{"compound": "amorphous Si40C44H60 (SiC:H, [H] = 42 at.%)", "system": "reaction Si-CH3 + H2O → Si-OH + CH4 of one molecule with one Si-CH3 bond, at one 1.89 Å bond picked for a low product, with the attacked Si bonded to 3 C and 1 Si, and the leaving C to 3 H and 1 Si at angles of 107°, 107° and 119° to the bond", "method": "r2SCAN on r2SCAN+rVV10 geometries", "remark": "not checked against measurements; the glass is a bond-switching model", "ΔE(free molecule + empty glass → pre-reaction complex) [eV]": 0.66}
{"compound": "amorphous hydrogenated silicon carbonitride (a-SiCN:H) containing 39 at.% hydrogen (Si36N22C28H54 model)", "system": "reaction Si-H + NH3 → Si-NH2 + H2 of one molecule with one Si-H bond, local environment of one 1.49 Å bond selected for an energetically low transition state: target Si linked to 1 H, 1 N and 2 C, outgoing H to 1 Si", "method": "r2SCAN+rVV10", "remark": "not checked against measurements; the glass is a bond-switching model", "ΔE(free molecule + empty glass → pre-reaction complex) [eV]": -0.61}
{"compound": "low-k organosilicate glass (SiCOH) with a 2:3 CH3:Si ratio (Si27C18O45H54 supercell)", "system": "reaction Si-CH3 + CH3OH → Si-OCH3 + CH4 of one molecule with one Si-CH3 bond, at one 1.84 Å bond picked for a low transition state and for a low product, with the attacked Si bonded to 3 O and 1 C, and the leaving C to 3 H and 1 Si at angles of 109°, 112° and 112° to the bond", "method": "rev-vdW-DF2 on r2SCAN+rVV10 geometries", "remark": "not checked against measurements; the glass is a bond-switching model", "ΔE(free molecule + empty glass → pre-reaction complex) [eV]": -0.56}
{"compound": "amorphous SiO2 of low density", "system": "reaction Si-O + HF → Si-F + H-O of one molecule with one Si-O bond, at one 1.61 Å bond picked as typical, with the attacked Si bonded to 4 O, and the leaving O to 2 Si at an angle of 146° to the bond", "method": "r2SCAN+rVV10", "remark": "not checked against measurements; the glass is a bond-switching model", "ΔE(free molecule + empty glass → pre-reaction complex) [eV]": -0.36}